Task: estimate the r2SCAN result for AgH2F4 (P2_1/c).
Answer: largest atomic magnetic moment 0.50 μ_B, magnetisation μ_0M 0.00 T and energy of the lowest non-ferromagnetic order relative to the ferromagnetic state -69 meV per magnetic atom

Task: estimate the HSE06 result for NaCuPdBr6 (R3).
Answer: calculated energy band gap 0.89 eV

Task: estimate the r2SCAN result for Sr2CuO2F2 (I4/mmm).
Answer: ρ 5.11 g/cm³, E_hull (compound itself excluded from the hull) 22 meV/atom and cohesion energy 5.04 eV atom⁻¹

Q: What does PBE give for Sc3Ni2Si3 (Cmcm)?
A: The ρ is 4.42 g/cm³, the E_hull (compound itself excluded from the hull) is -1 meV/atom, the cohesion energy is 5.33 eV atom⁻¹ and the D(E_F) is 0.39 per eV per atom.